According to r²SCAN, a Zn atom (bonded to 4 O; 2.98 Å from the defect) at an O vacancy holding one H (charge +1; as H on metal; the missing O was bonded to 2 In and 1 Ga; nearest metals In at 2.1 Å, In at 2.4 Å, Zn at 2.6 Å, Ga at 2.7 Å and Zn at 3.1 Å) in amorphous 2:1:1 indium-gallium-zinc oxide (remark: such values missed their lab check; a learned potential made the glass) has a QCC C_Q for Zn-67 of 25.8 MHz and an EFG asymmetry parameter η of 0.69.
At the LDA level, wurtzite AlN with Mg on 4.17% of the cation sites and Ta on 2.08% of the cation sites (stress-free, one quasi-random Al45Mg2TaN48 cell) (remark: the same calculation in r2SCAN+rVV10 missed its lab check) shows a high-frequency relative permittivity ε$_∞$ perpendicular to c of 4.57 and an ε∞ (E ∥ c) of 4.83.
At the r2SCAN+rVV10//rev-vdW-DF2 level, SiBrCl bound to the Si-terminated (210) face of TiSi (unit cell with b < c < a) (remark: the same calculation in rev-vdW-DF2 missed its lab check) shows a formation energy (gas-phase reference states: HCl, SiH$_4$, HBr, H$_2$) of -2.66 eV.
At the r2SCAN+rVV10 level, a T-phase (P42/nmc) HfO$_2$ (110) film with 6 layers of metal ions and vacuum on both sides (Miller indices based on a 3.6 × 3.6 × 5.2 Å unit cell, each surface carrying 1 extra O in peroxide form per 26 Å² cell) (remark: not checked against measurements; it may have no barrier to the lower form; only metastable) shows a Δd_1,2/d$_{bulk}$ (cation layers counted from the surface, average of both surfaces) of 1.6 %, a Δd_2,3/d$_{bulk}$ (cation layers counted from the surface, average of both surfaces) of 1.4 % and a Δd_3,4/d$_{bulk}$ (cation layers counted from the surface, average of both surfaces) of 0.1 %.
According to RPBE ΔSCF on r2SCAN+rVV10 geometries, a Cl atom (bonded to Ta, and to Ni of the surface; Cl-Ta 2.44 Å, Cl-surface Ni 2.31 Å) of intact adsorbed TaCl5 on pristine (010) facet of Pnma NiSi (smallest lattice constant b) (adsorption density 0.89 nm⁻²) (remark: its lab check passed, but had no case like this; the thin slab distorts; the surface is metastable, as it has a lower form; at best metastable, as a reacted form is lower) has a binding energy of the Cl 2p3/2 photoemission line (zero at the Fermi level, calibrated using one measured line) of 198.82 eV.
According to r2SCAN ΔSCF, Ti on Si's site in 4H-SiC (P63mc) (4H polytype, charge 0, on the Si site with 4 C at 1.88 to 1.89 Å, atom: C with 4 Si at 1.90 to 1.91 Å, 3.1 Å from the defect) (remark: such values missed their lab check) has a C 1s BE shift referenced to the same crystallographic site in the pristine host of 0.09 eV, a C 1s XPS chemical shift vs. the mean of all carbon sites in the defect-free crystal of 0.12 eV, a C 1s initial-state CLS vs. the equivalent site in defect-free bulk of 0.17 eV and a final-state term of the C 1s CLS (referenced to the equivalent site in the defect-free bulk) of -0.08 eV.
According to HSE06 on r2SCAN geometries, an In atom (neighbours O at 2.03, 2.12, 2.19 and 2.20 Å; nearest metal Ga at 3.16 Å; 3.3 Å from the defect) with the most spin in its sphere at an O vacancy holding one H (charge 0; as H on metal; the missing O was bonded to 1 In and 2 Ga; nearest metals Ga at 1.9 Å, In at 2.1 Å, Ga at 2.6 Å, Zn at 2.7 Å and In at 3.3 Å) in amorphous 1:2:1 indium-gallium-zinc oxide (remark: a learned potential made the glass; this form is never the stable one in HSE06) has an integrated s spin density within the atom's PAW sphere of 0.084 electrons, a p contribution to the atom's net spin in its projector augmented-wave (PAW) sphere of 0.083 electrons and an on-site d spin population (PAW sphere) of 0.010 electrons.
According to rev-vdW-DF2, Al(dmap)I2 adsorbed on Al-terminated θ-CuAl2(001) (dmap: 1-dimethylamino-2-propoxide) (remark: some starts fell apart, so it may be short-lived) has a shortest bond from adsorbate Al to surface Al of 2.67 Å, a shortest O–Al bond length between adsorbate and surface of 1.89 Å, a shortest I–Al bond length between adsorbate and surface of 2.75 Å, a max. C-C bond length (adsorbate) of 1.53 Å, an Al–O bond distance in the adsorbate of 1.90 Å and a C–O bond distance in the adsorbate of 1.45 Å.
According to HSE06, an O vacancy with added 2 F near the interface of amorphous HfO2 on amorphous In3GaZn2O8 (0.5 Å into the amorphous In3GaZn2O8 from interface 2) (remark: one site in one model; the defect moves or rebonds away from this site; a lower structure may be missing; not checked against measurements) has an E$_B$ (bound if positive) relative to 2 separate interstitial F atoms at 5.4 Å in a-In$_3$GaZn$_2$O$_8$, for E$_F$ = E$_{VBM}$(a-In$_3$GaZn$_2$O$_8$) of -2.84 eV, a dissociation energy into 2 separate interstitial F atoms 5.4 Å into amorphous In$_3$GaZn$_2$O$_8$ (positive if bound), Fermi level at midgap in amorphous In$_3$GaZn$_2$O$_8$ of 1.69 eV and an E$_B$ (bound if positive) relative to 2 separate interstitial F atoms at 5.4 Å in a-In$_3$GaZn$_2$O$_8$, for E$_F$ = E$_{CBM}$(a-In$_3$GaZn$_2$O$_8$) of 2.74 eV.
According to rev-vdW-DF2, CH3NC adsorbed on Al/Rh-terminated RhAl(110) (remark: this method missed its lab check) has a formation energy relative to CH$_4$(g), NH$_3$(g) and H$_2$(g) of 2.45 eV.
According to ωB97M-V/SMD//B3LYP-D4, the second transition state in the aqueous cleavage of the Si-Si bond of SiH(SiH3)2-SiH3 (a cluster model of silicon) by HO2⁻ (keeping its O-O bond) (3 further explicit waters, etchant at 1 mol/L, associative path; at this point: Si-Si breaks and H transfer) has a Wiberg index of the scissile Si–Si bond to the leaving group of 0.46, a central Si atomic charge (IAO) of 0.52 e and a leaving-silicon IAO charge of -0.02 e.
At the ωB97M-V//ωB97X-D3(BJ) level, the gas-phase ion-pair formation e⁻ + SbO2Cl → SbOCl⁺ + O⁻ + e⁻ (remark: not checked against measurements; unsure, as CCSD(T) disagrees) shows a thermochemical threshold at 0 K of 10.46 eV.
According to r²SCAN, Al-substituting Si at the [001] symmetric tilt Σ5 (310) grain boundary in CsCl-type NiAl (solute coverage of one atom per 0.78 nm²) (remark: not checked against measurements) has an impurity segregation energy at the most favourable site with respect to a substitutional lattice site in bulk NiAl (negative = exothermic) of -0.26 eV.
At the r2SCAN+rVV10 level, Cl$_2$ on clean α-Al$_2$O$_3$(0001) (not dissociated, surface concentration 0.73E14 cm-2) (remark: at best metastable, as a reacted form is lower in r2SCAN+rVV10) shows a deformation energy of the substrate of 0.14 eV, a ΔE$_{def}$ of the adsorbate of 0.05 eV, an adsorbate-surface interaction energy E$_{int}$ at the adsorbed geometry of -0.86 eV, a nonlocal dispersion component of E$_{ads}$ of -0.16 eV, a ΔZPVE upon adsorption of 0.02 eV and a largest harmonic wavenumber of the adsorbed species of 428 cm-1.
According to RPBE//rev-vdW-DF2, the reaction Ir(EtCp)(cod)(g) + SiCl4(g) + 9/2 H2(g) → IrSi(s) + cyclo[C(CHCH3)CHCHCHCH](g) + 2 C2H4(g) + C2H2(g) + 2 CH4(g) + 4 HCl(g) (cod: 1,5-cyclooctadiene) (remark: this method missed its lab check, putting depositions too far uphill) has an electronic reaction energy ΔE$_r$ of 2.16 eV, a thermodynamic driving force as ΔG of reaction at 200 °C, each gas at 1 bar of -1.22 eV, a thermodynamic driving force as ΔG of reaction at 300 °C, each gas at 1 bar of -1.93 eV and a thermodynamic driving force as ΔG of reaction at 400 °C, each gas at 1 bar of -2.63 eV.
At the ωB97M-V/SMD//B3LYP-D4 level, Si–C bond cleavage in the SiC or SiCO cluster model Si(OH)$_2$F-CH$_2$SiH$_3$ by HF$_2$⁻ in aqueous solution (associative attack at 1 molar etchant, with 3 more water molecules included explicitly) (remark: this method missed its lab check; the change with temperature is unreliable) shows a maximum Gibbs energy rise from the reactants or any minimum to a later transition state at 80 °C of 145.0 kJ mol⁻¹ and a decadic logarithm of the Eyring–Polanyi rate per bond in s⁻¹ at 80 °C with etchant at 1 mol dm⁻³ of -8.6.
At the r²SCAN level, wurtzite AlN with 4.17% Zn and 4.17% Si on the cation sublattice (no applied stress, one SQS realization with cell contents Al$_{44}$Zn$_2$Si$_2$N$_{48}$) (remark: the same calculation in r2SCAN+rVV10 missed its lab check) shows a square of the thickness-mode electromechanical coupling factor k$_t$ of 5.8 %.
At the PBEsol level, the band of the rock of CH3 bonded to N (mixed with the rock of CH3 bonded to C; the lower in wavenumber of 2 such; 6 modes per cell) at the reacting site after the step Si-H* + Hf(NEtMe)4 → Si-Hf(NEtMe)3* + HNEtMe on H-passivated Si(111) surface with one H bonded to each top-layer Si (supercell cross-section 1.2 nm²) (remark: not checked against measurements; the product may have lower forms; rough, from few k-points) shows an integrated IR absorption intensity per cell, summed over both in-plane polarisations of 2.5 km/mol.
According to ωB97M-V//ωB97X-D3(BJ), the gas-phase dissociation PdCpF → PdCp + F (remark: not checked against measurements; a ground state's spin is unsure; a structure keeps a stray imaginary mode) has a BDE(0 K) of 3.58 eV.
At the ωB97M-V/SMD//B3LYP-D4 with 12 explicit outer waters level, the aqueous equilibrium [WOF4(H2O)] ⇌ [WOF4(OH)]⁻ + H⁺ (remark: this method missed its lab check; the method's mean absolute error on like measurements is 1.6 log units) shows an acidity constant pK_a at 25 °C of -3.4 and a standard-state reaction Gibbs free energy (25 °C) of -19.4 kJ mol⁻¹.
According to PBEsol on rescaled r2SCAN geometries, a pair of substitutional titanium atoms on the Ir sublattice of Ir (Fm$\bar{3}$m) (separated by 4.73 Å, their lattice sites by 4.72 Å, 2 host atoms adjacent to both, 108-site supercell) (remark: the same calculation in r2SCAN missed its lab check on indium's pairs in Cu and Ag; the interaction reaches far, so further shells and periodic images may matter) has an E$_{bind}$ (> 0 attractive, < 0 repulsive) of -0.100 eV.
At the r²SCAN level, Cu replacing Sc (Cu$_{\mathrm{Sc}}$) in Al$_3$Sc (Pm$\bar{3}$m) (remark: not checked against measurements) shows an E$_f$ − E$_f$,min for Cu sites, Al-rich limit bounded by zero native defect formation energy of 0.06 eV, an E$_f$ − E$_f$,min for Cu sites, Sc-rich limit bounded by zero native defect formation energy of 3.52 eV and a defect formation energy relative to the lowest-energy Cu site, with chemical potentials halfway between their extremes of 1.79 eV.
According to r2SCAN on r2SCAN+rVV10 geometries, a C atom (in CH3; bonded to 3 H, and to 3 Cu of the surface) of reacted ZnMe2 (split into CH3Zn (on Cu) and CH3 (on Cu)) on pristine Cu(111) (adsorption density 1.14 nm⁻²) (remark: other products may be lower) has a Bader charge on C in the ground state of -0.39 e, a final-state partial charge on C from Bader analysis, including the charge of the core hole of -1.22 e and a gain in QTAIM electron population of the adsorbate due to the core hole (exaggerates the charge transfer) of 0.65.
At the optB88-vdW//r2SCAN+rVV10 level, the reaction Ta(NMe2)5 → C10H29N5Ta* + H* (by C-H scission; Ta(NMe2)5 = pentakis(dimethylamido)tantalum) at a full inhibitor layer of aniline (bound by aniline → C6H6N* + ½ H2; 1.9 per nm²), less one molecule per cell, on bare Ru(0001) surface (simulation cell cross-section 1.57 nm²) (remark: not checked against measurements) shows a transition-state energy relative to the separated reactants of -0.79 eV, an E$_a$ from the adsorbed state of 0.58 eV, an inhibitor-induced shift in transition-state energy (inhibited minus uninhibited surface, each at its best site) of 0.52 eV and an energy of the adsorbed products relative to the separated reactants of -1.51 eV.